[r2SCAN] Nb2V2Pt in P2/c, 2 + 2 superlattice: near-Fermi-level density of states (DOS, window half-width ≈ 0.4 eV) = 1.035 states/eV per atom
[HLE17] Zr3Ti3CN2 in P-31m, No. 162, 2/2 SL: near-Fermi-level density of states (DOS, window half-width ≈ 0.4 eV) = 0.817 states/eV per atom, spin polarization near the Fermi level = -14.40 %, highest spin moment of any atom = 0.366 μ_B
[PBEsol] Hg4SrBiAs in R3m, No. 160, 1/1 SL: near-Fermi-level density of states (DOS, window half-width ≈ 0.4 eV) = 0.336 states/eV per atom
[PBEsol] TaPt2Ni in I4/mmm: near-Fermi-level density of states (DOS, window half-width ≈ 0.4 eV) = 0.486 states/eV per atom